DFT results

1. cubic diamond (C), Zn$_{C}$, neutral, 2 unpaired electrons, 1e20 defects/cm³, 300 K, relaxation-time approximation: HSE06 (partly with r²SCAN force constants) + T-matrix and Boltzmann transport (remark: the same calculation in r2SCAN missed its lab check; leaves out scattering by the defect's spin or reorientation; rough, as its spin state depends on the k-points) ν at 50% cumulative κ$_L$ 15 THz, phonon MFP Λ at κ$_{cum}$/κ$_L$ = 50% 79 nm
2. ZnSe, Ge$_{Zn}$, neutral, 1e20 defects/cm³, 300 K, relaxation-time approximation: r²SCAN + T-matrix and Boltzmann transport (remark: this method missed its lab check) ν at 50% cumulative κ$_L$ 1.9 THz, phonon MFP Λ at κ$_{cum}$/κ$_L$ = 50% 62 nm
3. zinc-blende GeSi [F-43m], interstitial Fe, ordered model, charge +1, 3 unpaired electrons, no free-carrier scattering, 1e20 defects/cm³, 300 K, relaxation-time approximation: r²SCAN + T-matrix and Boltzmann transport (remark: this method missed its lab check on dopants that give free carriers; leaves out scattering by the defect's spin or reorientation; rough, as its electronic state depends on the k-points; the real, disordered material conducts heat much less well) ν at 50% cumulative κ$_L$ 1.5 THz, phonon MFP Λ at κ$_{cum}$/κ$_L$ = 50% 710 nm
4. zincblende SiC, N$_{i}$, charge +1, 2 unpaired electrons, no free-carrier scattering, 1e20 defects/cm³, 300 K, relaxation-time approximation: HSE06 (partly with r²SCAN force constants) + T-matrix and Boltzmann transport (remark: the same calculation in r2SCAN missed its lab check on dopants that give free carriers; the defect's scattering is probably a little low; leaves out scattering by the defect's spin or reorientation; may not be converged in the phonon mesh; from a small supercell, whose images affect the defect strongly) ν at 50% cumulative κ$_L$ 3.0 THz, phonon MFP Λ at κ$_{cum}$/κ$_L$ = 50% 1100 nm